When a nearest-neighbor Al_Si–V_N pair in beta-Si₃N₄ (charge +1, spin 1/2, on the N site with 3 Si at a mean 1.73 Å, about Cs symmetry, nucleus: N with 3 Si at 1.69 to 1.76 Å, 1.69 Å from the atom with the most spin) is calculated with HSE06 (remark: this charge is never the stable one), the isotropic ¹⁴N hyperfine coupling a is 17.4 MHz, the axial ¹⁴N hyperfine coupling b (A∥ = a + 2b) is 3.19 MHz, the quadrupole coupling eQVzz/h of ¹⁴N is -2.03 MHz, the field-gradient asymmetry η is 0.17, the net spin on the atom (in its Voronoi cell) is 0.063 electrons and the net s spin on the atom (in its PAW sphere) is 0.006 electrons. We ran HSE06 on a Ge_N center in wurtzite GaN (P6₃mc) (charge +1, spin 1, about C3v symmetry, nucleus: N with 4 Ga at 1.92 to 1.97 Å, 3.24 Å from the atom with the most spin, mean of 6 alike) and found that its isotropic ¹⁴N hyperfine coupling a is 6.33 MHz, its axial ¹⁴N hyperfine coupling b (A∥ = a + 2b) is 2.23 MHz, its quadrupole coupling eQVzz/h of ¹⁴N is 0.38 MHz, its field-gradient asymmetry η is 0.49, its net spin on the atom (in its Voronoi cell) is 0.084 electrons and its net s spin on the atom (in its PAW sphere) is 0.005 electrons.